Task: estimate the HSE06 result for calcium interstitial migration in anatase titanium(IV) oxide (+2 charge state).
Answer: ΔE_m for 3D migration 0.81 eV

Q: What does r2SCAN give for nickel interstitial migration in wurtzite zinc monoxide (+2 charge state, unpaired electrons: 2) (remark: this method missed its lab check)?
A: The (0 0 1) in-plane migration barrier is 1.11 eV.

Q: What does r2SCAN give for boron interstitial migration in α-quartz germanium(IV) oxide (+1 charge state) (remark: this method missed its lab check)?
A: The ΔE_m for three-dimensional migration is 2.80 eV.

Task: estimate the RPA+ on r²SCAN's orbitals result for copper interstitial migration in bulk 2H-tungsten(IV) selenide (+1 charge state) (remark: this method missed its lab check).
Answer: (0 0 1) in-plane migration barrier 0.41 eV

Task: estimate the HSE06 result for nickel interstitial migration in rhombohedral lithium metatantalate (+2 charge state, unpaired electrons: 2) (remark: this method missed its lab check).
Answer: (0 0 1) in-plane migration barrier 1.95 eV

Q: What does HSE06 give for argon interstitial migration in wurtzite aluminium nitride (neutral) (remark: r2SCAN's barrier changed by +0.46 eV from the smaller supercell to the larger, so it may not be converged in the cell's size)?
A: The energy barrier for migration within the (0 0 1) plane is 1.48 eV.

Q: What does r²SCAN on a learned potential's paths give for sulfur vacancy hopping in BiScS3 [#161] (ion charge: -2, path: the easiest)?
A: The activation energy for migration is 0.48 eV.

Task: estimate the HSE06 result for iron interstitial migration in zinc-blende aluminium arsenide (neutral, unpaired electrons: 2).
Answer: ΔE_m for 3D migration 0.65 eV